| Compound | Space group | Theory | Result |
|---|---|---|---|
| N2OZr2 | P1 | r²SCAN | distance to the next valence band 0.00 eV |
| Cs4O4Sn | P2_1/c | r²SCAN+rVV10 shifted to the HSE06 gap | refractive index at 589 nm (along a) 1.82; refractive index at 589 nm (along b) 1.82; refractive index at 589 nm (perpendicular to the ab plane) 1.84 |